DFT results

Within WC, Au4O3 in I41/amd is found to have a density of electronic states g(E) within roughly 0.4 eV on either side of the Fermi level of 0.356 states/eV per atom.
Within AM05, In4Co4BiSb3 in P-43m is found to have a density of electronic states g(E) within roughly 0.4 eV on either side of the Fermi level of 0.741 states/eV per atom.
HfMoN₂ in P6̄ was studied in r2SCAN+SOC, where its density of electronic states g(E) within roughly 0.4 eV on either side of the Fermi level equals 0.194 states/eV per atom.
Within HISS, rutile tungsten dioxide is found to have a density of electronic states g(E) within roughly 0.4 eV on either side of the Fermi level of 0.160 states/eV per atom.
Within r2SCAN+rVV10, Co₂Al₂PbSi in Imma is found to have a density of electronic states g(E) within roughly 0.4 eV on either side of the Fermi level of 0.316 states/eV per atom, a spin polarisation near the Fermi level of 17.14 % and a largest atomic spin magnetic moment of 0.695 Bohr magnetons.
Co₄NiPtGa₆ in I4/mmm (under 15 GPa) was studied in r2SCAN, where its density of electronic states g(E) within roughly 0.4 eV on either side of the Fermi level equals 0.341 states/eV per atom.
YIn in R3̄m was studied in LDA, where its density of electronic states g(E) within roughly 0.4 eV on either side of the Fermi level equals 0.544 states/eV per atom.
zirconium monosilicide in Cmcm was studied in MS-B86bl, where its density of electronic states g(E) within roughly 0.4 eV on either side of the Fermi level equals 0.404 states/eV per atom.
La₂W₄SiGe₃C₂ in I4mm (-1.6% strain applied along the [110] axis) was studied in PBEsol, where its density of electronic states g(E) within roughly 0.4 eV on either side of the Fermi level equals 0.461 states/eV per atom, its energy relative to the unstrained structure equals 5.355 meV/atom and its applied uniaxial stress (σ > 0 for tension) equals -6.491 GPa.
Ni₃Se₄O₂ in R3 was studied in TASK, where its density of electronic states g(E) within roughly 0.4 eV on either side of the Fermi level equals 0.549 states/eV per atom.
IrGaO₄ in Cmmm was studied in rMS-RPBEl, where its density of electronic states g(E) within roughly 0.4 eV on either side of the Fermi level equals 0.518 states/eV per atom.
Fe₆Pt₄NiPd in I4/mmm was studied in r2SCAN, where its density of electronic states g(E) within roughly 0.4 eV on either side of the Fermi level equals 0.626 states/eV per atom, its spin polarisation near the Fermi level equals -56.81 %, its Γ-point frequency of the computational cell's topmost phonon branch equals 263.8 1/cm, its largest atomic spin magnetic moment equals 3.251 Bohr magnetons and its alloy formation enthalpy from the P4/mmm parent compounds Fe₃Pt₂Pd and Fe₃Pt₂Ni equals 4.776 meV/atom.
Within MS0, LaPtAs in Cmcm is found to have a density of electronic states g(E) within roughly 0.4 eV on either side of the Fermi level of 0.360 states/eV per atom.
Within vdW-DF3-opt2, tin telluride in P3m1 is found to have a density of electronic states g(E) within roughly 0.4 eV on either side of the Fermi level of 0.155 states/eV per atom.
Within GAM, ScAu₄Sn in F4̄3m is found to have a density of electronic states g(E) within roughly 0.4 eV on either side of the Fermi level of 0.672 states/eV per atom.
Within HISS, W₂IrCu in Fmmm is found to have a density of electronic states g(E) within roughly 0.4 eV on either side of the Fermi level of 0.636 states/eV per atom.
LiHfSe₂ in P3̄m1 was studied in HSE06, where its density of electronic states g(E) within roughly 0.4 eV on either side of the Fermi level equals 0.307 states/eV per atom and its Γ-point frequency of the computational cell's topmost phonon branch equals 312.5 1/cm.
CuInSiGeO₆ in R3 was studied in r2SCAN, where its density of electronic states g(E) within roughly 0.4 eV on either side of the Fermi level equals 0.594 states/eV per atom, its Γ-point frequency of the computational cell's topmost phonon branch equals 769.4 1/cm and its alloy formation enthalpy from the R3 parent compounds CuInGe₂O₆ and CuInSi₂O₆ equals 5.592 meV/atom.
Within r2SCAN+SOC, Ca₁₀CuAg in I4/mmm is found to have a density of electronic states g(E) within roughly 0.4 eV on either side of the Fermi level of 0.973 states/eV per atom.
La₂PdSn in P4/mmm was studied in LAK, where its density of electronic states g(E) within roughly 0.4 eV on either side of the Fermi level equals 0.802 states/eV per atom.
Cu10CoNi in I4/mmm (on the lattice of Ir10CoNi) was studied in PBEsol, where its density of electronic states g(E) within roughly 0.4 eV on either side of the Fermi level equals 0.681 states/eV per atom, its spin polarisation near the Fermi level equals -47.47 % and its largest atomic spin magnetic moment equals 1.759 Bohr magnetons.
Zr₂CO in P4mm (using the Zr₂CN cell parameters) was studied in vdW-DF2, where its density of electronic states g(E) within roughly 0.4 eV on either side of the Fermi level equals 0.353 states/eV per atom.
Y₂Co₂In in Immm was studied in r2SCAN, where its density of electronic states g(E) within roughly 0.4 eV on either side of the Fermi level equals 0.743 states/eV per atom, its spin polarisation near the Fermi level equals -39.32 %, its Γ-point frequency of the computational cell's topmost phonon branch equals 274.7 1/cm and its largest atomic spin magnetic moment equals 1.615 Bohr magnetons.
Within HSE06, Ti₃Sn in Pm3̄m is found to have a density of electronic states g(E) within roughly 0.4 eV on either side of the Fermi level of 0.899 states/eV per atom.